Simulation summary

Ga₇Sb₄As₃ (space group R3m) by GGA-PBE -> formation energy from the elements -0.21 eV/atom
Ti₃Fe₅ (space group Im3̄m) by SevenNet-l3i5 (machine-learned potential) -> formation energy from the elements -0.34 eV/atom
YNbO₄ (space group P2₁) by revPBE (remark: doubtful: it includes the strain energy of another functional's geometry) -> formation energy from the elements -2.93 eV/atom
PbTiCSn (space group P3m1) by r²SCAN (remark: doubtful: it includes the strain energy of another functional's geometry) -> formation energy from the elements 0.45 eV/atom
Zr4CAs4 (space group I4/mmm) by PET-OMAD-S (machine-learned potential) -> formation energy from the elements -0.39 eV/atom
Pb2CGe (space group P3m1) by SevenNet-l3i5 (machine-learned potential) -> formation energy from the elements 0.97 eV/atom
ZrGeN₂ (space group P4/mmm) by r²SCAN -> formation energy from the elements -0.56 eV/atom
IrCoAl₂ (space group P4/mmm) by vdW-DF (remark: doubtful: it includes the strain energy of another functional's geometry) -> formation energy from the elements -0.74 eV/atom
Cu2V3S6Te (space group P-62m) by rSCAN (remark: doubtful: it includes the strain energy of another functional's geometry) -> formation energy from the elements -0.79 eV/atom
TaNbW₂S₈ (space group Pmm2) by r2SCAN+rVV10 (remark: doubtful: it includes the strain energy of another functional's geometry) -> formation energy from the elements -1.09 eV/atom
Li₂MgSiGe₂ (space group R3m) by GGA-PBE -> formation energy from the elements -0.14 eV/atom
MoSeTe (space group P3m1), P3m1 ordering, 7% unlike pairs by PET-OMAD-S (machine-learned potential) (remark: doubtful: it includes the strain energy of another functional's geometry) -> formation energy from the elements -0.45 eV/atom
SnGeSeTe (space group R3m) by rVV10 -> formation energy from the elements -0.29 eV/atom
TiTaGe₂Si₂ (space group C2) by GGA-PBEsol -> formation energy from the elements -0.50 eV/atom
Cu2Ga2SSe3 (space group C2) by GGA-PBEsol (remark: doubtful: it includes the strain energy of another functional's geometry) -> formation energy from the elements -0.46 eV/atom
Sr₂ZrSnO₆ (space group P4/m) by vdW-DF-C09 (remark: doubtful: it includes the strain energy of another functional's geometry) -> formation energy from the elements -3.04 eV/atom
Lu3ZrS4 (space group Pm-3m) by r²SCAN -> formation energy from the elements -1.96 eV/atom
Zn2ScAl3O8 (space group R-3m) by GGA-PBEsol -> formation energy from the elements -2.77 eV/atom
SnNbSe₂Te₂ (space group P3m1) by rev-vdW-DF2 -> formation energy from the elements -0.30 eV/atom
CsPbIClBr (space group Pmmm) by GGA-PBEsol -> formation energy from the elements -1.37 eV/atom
CSiO₄ (space group P6̄m2) by GGA-PBE -> formation energy from the elements -1.64 eV/atom
Ca₃Mn₂O₇ (space group Cmc2₁) by PBE+U -> formation energy from the elements -2.66 eV/atom
ordered Si₀.₅Ge₀.₂₅Sn₀.₂₅ (space group P3m1) by PET-MAD-S 1.6 (machine-learned potential) -> formation energy from the elements 0.13 eV/atom
Ag2TaNbO6 (space group R3) by r²SCAN (remark: doubtful: it includes the strain energy of another functional's geometry) -> formation energy from the elements -2.12 eV/atom